Simulation summary

Q: What does r²SCAN give for the (110) Rh2 Sn1 surface [Pnma] (8.4 Å thin film)?
A: The nearest-neighbor distance averaged over all atoms is 2.628 Å, the z$_{max}$ − z$_{min}$ of the slab's atomic positions is 7.422 Å and the shortest interatomic distance d$_{min}$ is 2.566 Å.

Task: estimate the GGA-PBEsol result for a (10-11) film of SrZn2 (about 14 Å thick, with Eu for the outermost Sr).
Answer: nearest-neighbor distance averaged over all atoms 2.755 Å, thickness excluding van der Waals radii 11.42 Å and first-neighbor distance from a substitutional site to the film's host atoms 3.061 Å

Task: estimate the r²SCAN+D3(BJ) result for a sheet of Sn2S2SeTe [Pm] (1 layer).
Answer: nearest-neighbor distance averaged over all atoms 2.669 Å, thickness excluding van der Waals radii 3.268 Å, unit-cell edge length a 3.822 Å and b 6.588 Å

Q: What does HSE06 give for the (110) Cs2 F6 Rb1 Sc1 surface [Fm$\bar{3}$m] (9.9 Å thin film)?
A: The nearest-neighbor distance averaged over all atoms is 2.292 Å, the z$_{max}$ − z$_{min}$ of the slab's atomic positions is 9.078 Å and the shortest interatomic distance d$_{min}$ is 1.975 Å.